DFT results

r2SCAN run on Ta2AgPdAl2 (C2/m), on the lattice of Ta2CuPdAl2 finished: min. optical phonon freq. at Γ (imag. as negative) = 70.19 1/cm
r2SCAN run on Bi2O3 (R-3c) finished: min. optical phonon freq. at Γ (imag. as negative) = 73.83 1/cm
PET-OMat-S (machine-learned potential) run on In4AlN4Sb (R3m) finished: min. optical phonon freq. at Γ (imag. as negative) = 37.16 1/cm
HISS run on NbTiZnIn (P4mm) finished: min. optical phonon freq. at Γ (imag. as negative) = 108.0 1/cm